formula  case  theory  remark  result
amorphous HfO2 surface with an OH density of 6.7 nm⁻²  reaction O-H* + ZnEt2 → O-ZnEt* + C2H6 (ZnEt2 = diethylzinc), supercell area of 1.19 nm²  optB88-vdW//r2SCAN+rVV10  r2SCAN+rVV10 missed its lab check on barriers; one patch of a glass that a learned potential made  surface reaction barrier starting from the adsorbed state 0.70 eV; E_TS − E(separated reactants) -0.31 eV
bare TiN(100) surface  reaction [C2H6N]* + Ru(EtCp)(NC4H4) → EtCp* + [C2H6N]Ru(NC4H4) (Ru(EtCp)(NC4H4) = (ethylcyclopentadienyl)(pyrrolyl)ruthenium) at a full inhibitor layer of bis(dimethylamino)dimethylsilane (bound by SiMe2(NMe2)2 → SiC4H12N* + C2H6N*; 1.1 per nm²), supercell area of 1.78 nm²  rev-vdW-DF2//r2SCAN+rVV10  not checked against measurements; from a constrained structure, not a true saddle; its electronic state is in doubt  surface reaction barrier starting from the adsorbed state 3.89 eV
amorphous SiO2 with 4.1 OH/nm² after O-H* + Ru(cymene)(chd) → O-Ru(cymene)(chd·H)*  reaction Ru(cymene)(chd·H)* + H2 → RuH(cymene)* + chd·H2, supercell area of 1.45 nm²  optB88-vdW//r2SCAN+rVV10  not checked against measurements; a higher saddle may lie on the way; a lower path may exist; a structure isn't fully relaxed; one patch of a glass that a learned potential made; the precursor's own reaction is doubtful; the slab has a lower form  surface reaction barrier starting from the adsorbed state 1.52 eV; E_TS − E(separated reactants) 1.32 eV